{"formula": "hydrogenated a-C containing 36 atom % H (C96H54 supercell)", "case": "reaction C=C + NH3 → C(NH2)-CH of one molecule with one C=C bond, at one 1.35 Å bond picked as typical, with the attacked C bonded to 3 C, and the double bond's other C to 1 H and 2 C at angles of 120° and 124° to the bond", "xc": "rev-vdW-DF2 on r2SCAN+rVV10 geometries", "remark": "not checked against measurements; the glass is a bond-switching model", "reactant complex energy with respect to the isolated molecule and the empty glass [eV]": -0.44}
{"formula": "non-crystalline SiBCN with 8 atom % H (represented by Si28B24N54C8H10)", "case": "reaction B-N + CH3OH → B-OCH3 + H-N of one molecule with one B-N bond, scission of a representative 1.43 Å B–N bond, attacked B attached to 2 N and 1 C, leaving-group N to 2 B and 1 Si at 107° and 120° relative to the scissile bond", "xc": "r2SCAN on r2SCAN+rVV10 geometries", "remark": "not checked against measurements; the glass is a bond-switching model; this glass's gap and easiest reactions may be those of defects", "reactant complex energy with respect to the isolated molecule and the empty glass [eV]": -0.54}
{"formula": "TiSi2O6 in the amorphous state", "case": "reaction Si-O + H2O → Si-OH + H-O of one molecule with one Si-O bond, for one 1.66 Å Si–O bond chosen for a low-energy transition state, attacked Si bonded to 4 O, leaving O bonded to 1 Si and 1 Ti with a bond angle of 142°", "xc": "rev-vdW-DF2 on r2SCAN+rVV10 geometries", "remark": "not checked against measurements; a learned potential made the glass; other bonds change too; the search is unsure in glasses with a metal; counted from a lower form of the glass", "reactant complex energy with respect to the isolated molecule and the empty glass [eV]": -0.31}
{"formula": "Si30C10O55H30 supercell representing OSG (SiCOH) with 1 terminal methyl per 3 Si", "case": "reaction Si-O + HBr → Si-Br + H-O of one molecule with one Si-O bond, one site chosen for a low-lying TS, d(Si–O) = 1.62 Å, ∠Si–O–Si = 122°, 4 O on the attacked Si, 2 Si on the leaving O", "xc": "PBE0-D3(BJ) on r2SCAN+rVV10 geometries", "remark": "not checked against measurements; the glass is a bond-switching model", "reactant complex energy with respect to the isolated molecule and the empty glass [eV]": -0.48}
{"formula": "GeS2 in the amorphous state", "case": "reaction S-S + HCl → S-Cl + H-S of one molecule with one S-S bond, at one 2.06 Å bond picked for a low product, with the attacked S bonded to 1 S and 1 Ge, and the leaving S to 1 S and 1 Ge at an angle of 114° to the bond", "xc": "PBE0-D3(BJ) on r2SCAN+rVV10 geometries", "remark": "not checked against measurements; a learned potential made the glass", "reactant complex energy with respect to the isolated molecule and the empty glass [eV]": -0.46}
{"formula": "GeSe2 in the amorphous state", "case": "reaction Ge-Se + HCl → Ge-Cl + H-Se of one molecule with one Ge-Se bond, one site chosen for a low-lying TS, d(Ge–Se) = 2.44 Å, ∠Ge–Se–Ge = 94°, 2 Se on the attacked Ge, 2 Ge on the leaving Se", "xc": "r2SCAN on r2SCAN+rVV10 geometries", "remark": "not checked against measurements; a learned potential made the glass", "reactant complex energy with respect to the isolated molecule and the empty glass [eV]": 0.10}
{"formula": "amorphous Al3O3N", "case": "reaction Al-O + NH3 → Al-NH2 + H-O of one molecule with one Al-O bond, at one 1.98 Å bond picked as typical, with the attacked Al bonded to 3 O and 2 N, and the leaving O to 3 Al at angles of 88° and 123° to the bond", "xc": "r2SCAN on r2SCAN+rVV10 geometries", "remark": "not checked against measurements; a learned potential made the glass; other bonds change too; the search is unsure in glasses with a metal", "reactant complex energy with respect to the isolated molecule and the empty glass [eV]": 3.18}
{"formula": "Al2SiO5 in the amorphous state", "case": "reaction Si-O + HCl → Si-Cl + H-O of one molecule with one Si-O bond, for one 1.57 Å Si–O bond chosen for a low-energy transition state, attacked Si bonded to 4 O, leaving O bonded to 1 Si and 1 Al with a bond angle of 134°", "xc": "r2SCAN+rVV10", "remark": "not checked against measurements; a learned potential made the glass; other bonds change too; the search is unsure in glasses with a metal; includes a lasting rearrangement of the glass", "reactant complex energy with respect to the isolated molecule and the empty glass [eV]": 0.27}